First-principles data

Task: estimate the HSE06 result for VRuCoSi<sub>3</sub> in R3m, rhombohedral.
Answer: formation energy -0.32 eV/atom

Task: estimate the LDA result for ordered Sn<sub>0.5</sub>Si<sub>0.5</sub>SSe in C2, monoclinic.
Answer: hole mass (harmonic mean over directions) 0.530 m_e, shear modulus (Hill average) 13.32 GPa, Young's modulus (Hill average) 33.54 GPa, Poisson's ratio (Hill average) 0.259 and longitudinal speed of sound in a polycrystal 3.151 km/s